Calculated properties

- hexagonal Zr3C2N in P6322: GGA-PBE N(E) within ~0.4 eV of EF 0.310 states/eV per atom
- tetragonal SrPbZrTiO6 in I-4: r²SCAN calculated band gap Eg 2.88 eV
- monoclinic InGa4As3Sb2 in Cm: MACE-MPA-0 (machine-learned potential) arithmetic mean of the Voigt and Reuss shear moduli 25.80 GPa, VRH-averaged elastic modulus E 66.17 GPa, highest Γ-point phonon frequency of the simulation cell 232.1 cm⁻¹, formation energy referenced to the Cm phases of In5As3Sb2 and Ga5As3Sb2 1.300 meV atom⁻¹
- orthorhombic TiFeB2(100) surface in Pmn21, 7.5 Å thick: GGA-PBE (remark: not the ground state) WF 4.22 eV
- rhombohedral ZrNbSi2 in R-3m: GGA-PBE ΔHf -0.47 eV atom⁻¹
- rhombohedral MgRuN2(11-20) surface in R3m, 4.9 Å thick: GGA-PBE nearest-neighbor distance averaged over all atoms 1.897 Å, height difference between the highest and lowest nuclei in the film 3.617 Å, shortest interatomic distance 1.777 Å
- xenotime YPO4(110) surface in I41/amd, 9.7 Å thick: SevenNet-l3i5 (machine-learned potential) surface energy γ 0.84 J m-2
- triclinic Sr3CaPd4In2 in P1: GGA-PBEsol ΔHf -0.65 eV atom⁻¹